DFT results

ordered CaIn$_{0.5}$Ga$_{0.5}$N [P4mm, No. 99], $\mathrm{Al_{Ga}}$ center, 1 out of 4
functional: r²SCAN
density of states within about 0.4 eV of the Fermi energy: 0.108 states/eV per atom

Mo1 Nb2 Se2 Te4 [P3m1, No. 156], $\mathrm{P_{Se}}$ center (site 1 of 2), 1 out of 8
functional: rev-vdW-DF2
remark: doubtful: the cells may differ in a second way, such as a distortion that only some of them made, so their differences needn't come from the stated change
density of states within about 0.4 eV of the Fermi energy: 0.646 states/eV per atom

Mo2 S8 W1 Zr1 [P3m1, No. 156], $\mathrm{V_{S}}$ (q = 0) center (site 4 of 8), supercell of 36 atoms
functional: r2SCAN+rVV10
density of states within about 0.4 eV of the Fermi energy: 0.215 states/eV per atom

Al4 Ca1 Mg1 [F$\bar{4}$3m, No. 216], $\mathrm{Cd_{Al}}$ center, with 6.25% cadmium
functional: HSE
density of states within about 0.4 eV of the Fermi energy: 0.452 states/eV per atom

Cu1 Nb8 Rh7 [C2/m, No. 12], long dopant–dopant distance
functional: HISS
density of states within about 0.4 eV of the Fermi energy: 0.643 states/eV per atom

PuB2C [R-3m], neutral B vacancy, 24-atom cell
functional: GGA-PBEsol
density of states within about 0.4 eV of the Fermi energy: 1.351 states/eV per atom
electron spin polarization in an energy window around E$_F$: 79.70 %
total magnetization of the cell: 28.34 μ_B
largest single-site spin moment (m$_{max}$): 4.236 μ_B

Ca3 Y1 [P4/nmm, No. 129], $\mathrm{V_{Ca}}$ (q = 0) center (site 2 of 3), supercell of 32 atoms
functional: LDA
density of states within about 0.4 eV of the Fermi energy: 1.279 states/eV per atom

C2 V3 [Cmcm, No. 63]
functional: GGA-PBEsol
density of states within about 0.4 eV of the Fermi energy: 0.507 states/eV per atom

Sr3TaTi2O9 [P-3m1]
functional: N12
density of states within about 0.4 eV of the Fermi energy: 0.216 states/eV per atom

In1 Pt7 [Fm$\bar{3}$m, No. 225], $\mathrm{Ga_{In}}$ center, 1 out of 8
functional: r²SCAN
density of states within about 0.4 eV of the Fermi energy: 1.105 states/eV per atom

Ce1 Pd1 Sb2 [P4/nmm, No. 129], $\mathrm{V_{Sb}}$ (q = 0) center (4-fold site), supercell of 32 atoms
functional: HISS
density of states within about 0.4 eV of the Fermi energy: 0.657 states/eV per atom

B2 Co1 Ir5 Mg2 [P4/mbm, No. 127], $\mathrm{H_{i}}$ (q = 0) center, supercell of 40 atoms
functional: GGA-PBEsol
density of states within about 0.4 eV of the Fermi energy: 0.536 states/eV per atom
electron spin polarization in an energy window around E$_F$: -28.83 %
total magnetization of the cell: 9.674 μ_B
largest single-site spin moment (m$_{max}$): 1.853 μ_B

Ge4 Ir1 [P3$_1$21, No. 152], $\mathrm{Sc_{Ir}}$ center, 1 out of 6
functional: HSE
density of states within about 0.4 eV of the Fermi energy: 0.250 states/eV per atom

ordered CaRhFeAs$_{1.5}$P$_{0.5}$ [C2, No. 5]
functional: r²SCAN
remark: doubtful: it relaxed to a cell whose proportions differ from the given one's by over 8%
density of states within about 0.4 eV of the Fermi energy: 0.458 states/eV per atom
formation energy referenced to the I$\bar{4}$m2 phases of CaRhFeP$_2$ and CaRhFeAs$_2$: -0.632 meV atom⁻¹

SnGe4C [Cm]
functional: r²SCAN
density of states within about 0.4 eV of the Fermi energy: 0.104 states/eV per atom

N5 Nb1 Zr4 [R$\bar{3}$m, No. 166], $\mathrm{V_{Zr}}$ (q = 0) center (site 1 of 2), supercell of 30 atoms
functional: HSE12
density of states within about 0.4 eV of the Fermi energy: 0.246 states/eV per atom